| compound | space group | case | functional | remark | theoretical minimum vertical band gap [eV] |
|---|---|---|---|---|---|
| monoclinic Tl2HSBr | P21/m, monoclinic | - | r2SCAN+rVV10+SOC | - | 1.953 |
| rhombohedral ordered In0.4Al0.6P0.8Sb0.2 | R3m, rhombohedral | (11-20) surface, 6.1 Å film | sX-LDA | - | 0.542 |
| rhombohedral MgPb3S4 | R-3m, rhombohedral | (11-20) surface, 8.1 Å film | hybrid DFT (HSE06) | - | 2.450 |
| TaS2H | R3m | sheet, 2 layers | HSE06+D3 | - | 3.178 |
| orthorhombic hafnium germanate (HfGeO4) | P21212, orthorhombic | - | hybrid DFT (HSE06) | - | 5.046 |
| monoclinic ordered InSe0.75S0.25 | P2/m, monoclinic | - | r2SCAN+D3(BJ) | - | 0.972 |
| monoclinic ordered GeS0.5Te0.5 | P21/m, monoclinic | (010) surface, 10.0 Å film | MVS | - | 1.120 |
| anticotunnite lithium sulphide | - | (010) surface, 7.5 Å film | hybrid DFT (HSE06) | - | 3.934 |
| orthorhombic ordered Ga0.5Al0.5As0.5Sb0.5 | Pmm2, orthorhombic | - | hybrid DFT (HSE06) | - | 1.192 |
| cubic TaCoCuAl | F-43m, cubic | (110) surface, 4.2 Å film | WC | doubtful: the gap is so narrow that the bands may be crossed or inverted | 0.253 |
| orthorhombic ordered In0.4Ga0.6P0.2As0.8 | Imm2, orthorhombic | (010) surface, 10.2 Å film | HSEsol | - | 1.502 |
| orthorhombic ordered InP0.4As0.2Sb0.4 | Imm2, orthorhombic | (100) surface, 4.4 Å film | DFT (LDA) | - | 1.450 |